Simulation summary

[DFT-r2SCAN] Sc₇Sn₃N₂ in Cmmm, no. 65: resistivity–mean free path product along the worst axis = 29.5 ×10⁻¹⁶ Ω m², transport spin polarization P_t = 9 %
[r2SCAN + SOC] KY₂CuS₄ in Cmcm, no. 63: electronic band gap at the r2SCAN+SOC level = 1.18 eV
[r2SCAN+rVV10 shifted to the HSE06 gap] GdAt₃ in R3̄, no. 148: direct optical absorption onset E_onset at 1 μm⁻¹ = 3.58 eV, calculated E_onset − E_g = 0.46 eV, direct optical absorption onset E_onset at 10 μm⁻¹ = 4.33 eV, direct contribution to the absorption coefficient at 589 nm = 0.00 per μm, ideal solar cell efficiency for a 0.5 μm thick absorber with direct absorption only = 0.9 %
[r2SCAN+rVV10] KAgBeBr₄ in P2₁/m, no. 11: conduction-band density-of-states effective mass = 0.38 m₀, conduction-band effective DOS at room temperature = 5.9e+18 cm⁻³, energy offset of the second conduction band from the first = 0.63 eV, effective mass (holes) = 8.8 m₀, m*_DOS,h = 12 m₀, effective density of states in the valence band at room temperature = 9.9e+20 cm⁻³